Calculated properties

Within PET-OMAD-S (machine-learned potential), Sn4PbGeSe6 in C2/m is found to have an isotropic shear modulus μ (Hill approximation) of 25.77 GPa, a Young's modulus (Voigt–Reuss–Hill average) of 66.62 GPa, a polycrystalline Poisson's ratio ν (Hill average) of 0.292, a polycrystalline longitudinal elastic wave velocity vl of 3.655 km s⁻¹, a polycrystalline transverse sound velocity of 1.980 km s⁻¹ and a Debye temperature ΘD from the average sound velocity of 222.4 K.
trigonal LaYO3 in #164 (under biaxial strain of +1.6% in the (0001) plane) was studied in PET-OMAD-S (machine-learned potential), where its V/N equals 15 A^3/atom.
orthorhombic CsLiTa2O6 in #25 was studied in GGA-PBE, where its E_form equals -2.6 eV/atom.
orthorhombic Ba7Co4Ge9 in #42 was studied in GGA-PBE, where its total magnetic moment per atom equals 0.0 Bohr magnetons per atom.
Cd4ZnSe4Te in R3m (-2% uniaxial strain along [0001]) was studied in Stillinger-Weber (force field), where its energy difference ΔE with respect to the unstrained lattice equals 2.676 meV per atom and its σ (uniaxial, tension positive) equals -1.552 GPa.
cubic Ba2AgSb in #225 (under biaxial strain of +1% in the (110) plane) was studied in GGA-PBE, where its energy difference ΔE with respect to the unstrained lattice equals 1.159 meV per atom and its avg. in-plane stress (+ = tension) equals 0.543 GPa.
wurtzite AlN in P63mc was studied in GGA-PBE, where its B0 equals 194 GPa. In experiments on it, the bulk modulus is 201 GPa (ceramic, hot pressed, 1% porosity).
Within PET-OMat-S (machine-learned potential), rhombohedral Fe3Co3Si2 in #160 (under biaxial strain of -1.5% in the (0001) plane) is found to have a V/N of 11 A^3/atom.
Within PBE+U, rhombohedral Cs4CdMn3F12 in #166 is found to have a total magnetic moment per atom of 0.2 Bohr magnetons per atom.
A nanosheet of Hf2Zr3S10 (under an in-plane biaxial strain of +1.2%) was studied in r²SCAN, where its electron affinity χ equals 5.1 eV.
L10 NiFe in #123 (under biaxial strain of -0.5% in the (001) plane) was studied in EAM (force field), where its energy difference ΔE with respect to the unstrained lattice equals 0.288 meV per atom and its avg. in-plane stress (+ = tension) equals -0.912 GPa.
MgInAlO4 in R3m (+1% uniaxial strain along [0001]) was studied in SevenNet-l3i5 (machine-learned potential), where its energy difference ΔE with respect to the unstrained lattice equals 0.649 meV per atom and its σ (uniaxial, tension positive) equals 1.818 GPa.